Calculated properties

compound; case; theory; remark; result
initially clean asymmetric-dimer Ge(100)-p(2×2) with F added to a coverage of 6.3 × 10¹⁴ atoms/cm²; recoil ejection of GeF from the surface, GeF with 3 Ge-Ge bonds to the surface given a translational kick straight out along the normal, its Ge starting 1.64 Å under the highest atom, in a 1.28 nm² cell at 0 K; RPBE on r2SCAN geometries; the same calculation in r2SCAN missed its lab check on differences between elements' cohesive energies; energy cost of removing a neutral GeF group with both fragment and surface held rigid 3.71 eV
reconstructed m-HfO2(001) (initially bare) with 11.4 per nm² of O→2 F substitutions; recoil ejection of HfF from the surface, kick away from the surface along its normal, on HfF as a whole incl. bridging ligands, 3 Hf-O, 3 Hf-F and 1 F-Hf anchoring bonds, Hf 1.41 Å below the topmost atom, 1.06 nm² cell, 0 K; r2SCAN+rVV10 on r2SCAN geometries; not checked against measurements; energy cost of removing a neutral HfF group with both fragment and surface held rigid 23.28 eV